{"compound": "monoclinic Ba2 Ga2 Mg1 P4", "space_group": "C2/m", "system": "self-trapped electron polaron", "method": "r2SCAN", "remark": "no self-trapped carrier was found", "E_trap [eV]": 0.00}